Simulation summary

formula  symmetry  case  observed  method  remark  result
BaNiO3  P63cm  -  -  HSEsol  -  calculated band-gap energy 3.4 eV
trigonal CaFeTeO6  P312  -  -  r2SCAN+U  the magnetic order is undecided  magnetic moment 0.4 μB/atom
monoclinic Pr2C2H  C2/m  -  -  r2SCAN meta-GGA  -  formation energy from the elements -0.4 eV atom⁻¹
tetragonal bismuth oxide Bi2O3  P-421c  -  band gap = 2.58 eV (β, indirect)  DD-r2SCANH with spin-orbit coupling  -  calculated band-gap energy 2.9 eV
NiMnSb2O6  C2/c  -  -  r2SCAN+U  -  volume per atom 12 A^3/atom
orthorhombic rubidium copper tantalum telluride RbCu2TaTe4  Ama2  temperature: 300  -  Boltzmann equation in PET-MAD, on a structure that the potential relaxed and DFT didn't  -  fractional contribution of the wave-like channel to κ_ph at T = 300 K from the BTE using a machine-learning potential (MLP) 20.00 %; four-phonon scattering fraction for heat-carrying phonons at 300 K (BTE, MLIP) 17.8 %; thermal-conductivity-weighted median phonon mean free path at 300 K from the BTE with a machine-learning interatomic potential 7.8 nm; lattice contribution to the a-axis thermal conductivity at 300 K (MLFF + BTE) 0.30 W/m·K; phononic thermal conductivity κ_ph parallel to the crystallographic b axis at 300 K from the BTE with a machine learning potential (MLP) 0.22 W/m·K; phonon thermal conductivity along the c axis at 300 K from the BTE with an ML potential 0.58 W/m·K
monoclinic magnesium vanadium oxide Mg8V5O16  Cm  -  -  r2SCAN+U  -  calculated Kane energy E_P of the lowest direct interband transition 0.00 eV; calculated offset of the absorption edge above E_g 0.07 eV; birefringence (λ = 589 nm) 0.291; refractive index n (λ = 589 nm) 2.01
orthorhombic calcium gallium oxide Ca2Ga2O5  Pbca  -  -  r2SCAN meta-GGA  -  magnetic moment 0.0 μB/atom
monoclinic Ag2SiSe3  P21/c  -  -  r2SCAN meta-GGA  -  formation energy from the elements -0.3 eV atom⁻¹
monoclinic TiNbSbO6  Cc  element: O  -  HSE06, with a core hole  -  maximum O 1s XPS binding-energy difference ΔBE between sites (HSE06) 0.72 eV
monoclinic Y-U-Ru compound Y3U2Ru4  C2/m  (100) slab  -  r2SCAN meta-GGA  -  γ_surf 1.3 J m-2
rhombohedral cesium erbium telluride CsErTe2  R-3m  -  -  r2SCAN+rVV10  -  mass density 6.03 g cm⁻³; formation energy with respect to competing phases -81 meV per atom
LiCuAl2Se4  I-4  -  -  r2SCAN meta-GGA  -  volume per atom 22 A^3/atom
MgSnP2  I-42d  -  -  Boltzmann equation in r2SCAN+rVV10  -  proportion of κ_L due to wave-like phonon tunnelling at 300 K (Boltzmann equation, r2SCAN) 0.71 %; κ_L,max/κ_L,min at 300 K (r2SCAN, BTE) 1.14; r2SCAN BTE phonon thermal conductivity κ_ph in the direction of poorest heat conduction at 300 K 17.87 W/m·K; r2SCAN BTE mode-averaged phonon linewidth normalized by frequency at 300 K 0.75 %; direction-averaged lattice contribution to the thermal conductivity at 300 K from Boltzmann transport theory at the r2SCAN level 18.68 W/m·K; orientationally averaged lattice contribution to the thermal conductivity for a crystallite size of 20 nm at 300 K (vdW-corrected r2SCAN) 3.13 W/m·K
tetragonal Y-Mg-Al compound Y3MgAl  P42nm  -  -  r2SCAN meta-GGA  -  formation energy from the elements -0.2 eV atom⁻¹
orthorhombic gallium aluminum nitride Ga2AlN3  Cmc21  temperature: 300, grain: 20  -  r2SCAN meta-GGA  -  κ_L along the highest-κ direction at 300 K (r2SCAN, BTE) 123.09 W/m·K; average LTC at 300 K excluding isotope scattering, from r2SCAN Boltzmann transport calculations 125.27 W/m·K; relative weight of four-phonon processes in the scattering of heat-conducting phonons at 300 K (r2SCAN Boltzmann transport) 2.5 %; Λ_50 at 300 K (phonon BTE, r2SCAN) 647.5 nm; r2SCAN-BTE κ_l ∥ a at 300 K 111.56 W/m·K; BTE-calculated b-direction phonon thermal conductivity κ_ph at 300 K in r2SCAN 120.15 W/m·K
cubic niobium aluminum antimonide Nb6AlSb  Pm-3  (210) slab  -  r2SCAN meta-GGA  -  γ_surf 2.1 J m-2
RhCuGa2  Cmme  -  -  DFT (PBEsol)  -  intrinsic resistivity at 300 K 27 micro-ohm cm
monoclinic Fe-Al compound Fe3Al8  C2/c  -  -  r2SCAN meta-GGA  -  formation energy from the elements -0.2 eV atom⁻¹
tetragonal BeCdGe2P4  I-4  -  -  r2SCAN+rVV10  -  r2SCAN-BTE κ_l ∥ a at 300 K 21.68 W/m·K; BTE-calculated b-direction phonon thermal conductivity κ_ph at 300 K in r2SCAN 21.68 W/m·K; c-axis phonon thermal conductivity κ_ph at T = 300 K (Boltzmann transport equation, r²SCAN meta-GGA) 17.73 W/m·K; Λ_50 at 300 K (phonon BTE, r2SCAN) 414.7 nm; average LTC at 300 K excluding isotope scattering, from r2SCAN Boltzmann transport calculations 22.08 W/m·K; relative weight of four-phonon processes in the scattering of heat-conducting phonons at 300 K (r2SCAN Boltzmann transport) 6.8 %
hexagonal titanium tungsten phosphide TiW3P4  P-6m2  -  -  r2SCAN meta-GGA  -  G 145 GPa; elastic modulus 356 GPa
BeAl2SiN4  I-42m  -  -  r2SCAN+rVV10 with independent particles and HSE06's gap  -  Abbe's number 47.9; spread in the absorption edge across light polarizations 0.15 eV; independent-particle electronic dielectric constant 4.09; photovoltaic efficiency limit for an absorber thickness of 500 nm 0.0 %; absorption coefficient at 589 nm 0.00 per μm
tetragonal Li-Th-Au compound Li2ThAu4  I4/mmm  -  -  r2SCAN meta-GGA  -  formation energy from the elements -0.7 eV atom⁻¹
trigonal barium magnesium antimonide BaMg5Sb4  P-3m1  -  -  r2SCAN+rVV10  -  formation energy from the elements -0.7 eV atom⁻¹